Simulation summary

formula & space group & system & method & remark & result \\
\hline
(110)-oriented SnPo surface & F$\bar{4}$3m & slab thickness = 12.7 Å & HSE06 & - & E$_{vac}$ − E$_{CBM}$ 4.2 eV \\
Pd$_{3}$ZnO$_{6}$ & Cmmm & - & r2SCAN & - & lattice constant a 7.118 Å; lattice parameter b 9.904 Å; lattice parameter c 3.112 Å \\
(100)-oriented PdAuAg$_{4}$ surface & C2/m & slab thickness = 8.5 Å & PBEsol & - & E$_{surf}$ 1.2 J/m^2 \\
(100)-oriented CaFePN surface & P4/nmm & slab thickness = 3.6 Å & r2SCAN+SOC & doubtful & E$_{vac}$ − E$_{F}$ 3.5 eV \\
(10$\bar{1}$1)-oriented Fe$_{3}$Ga$_{2}$ surface & R$\bar{3}$m & slab thickness = 10.1 Å & HSE06 & - & magnetization M 1.6 μ_B/atom \\
Ba6Pt2PdAu & R3 & Cu substituting for Pt (site 1 of 2), 1 in 6 & r2SCAN & - & energy of substitution 2.1 eV \\
(110)-oriented LaYAgCu surface & F$\bar{4}$3m & slab thickness = 7.6 Å & MS-PBEl & doubtful: it includes the strain energy of another functional's geometry & E$_{surf}$ 0.9 J/m^2 \\
(010)-oriented LiCaGaN$_{2}$ surface & P2$_{1}$/c & slab thickness = 13.8 Å & r2SCAN & - & E$_{vac}$ − E$_{CBM}$ 1.8 eV \\
Sn5SSe4 & I4/mmm & (001) surface, 14.8 Å film & r2SCAN & - & E$_{vac}$ − E$_{CBM}$ 3.8 eV \\
ScTeI & P3m1 & isolated sheet, 2 monolayers & r2SCAN+D3(BJ) & - & mean nearest-neighbour (NN) spacing 2.898 Å; thickness between the outermost atoms 10.30 Å; average interlayer spacing 6.877 Å \\
SrPt2In3 & Cmcm & (110) surface, 13.5 Å film & r2SCAN+SOC & - & DOS within ~0.2 eV of E$_{F}$ 0.478 states/eV per atom \\
Ca$_{2}$Pd$_{3}$Al$_{4}$Ge & P$\bar{4}$m2 & - & LDA & - & DOS within ~0.4 eV of E$_{F}$ 0.463 states/eV per atom \\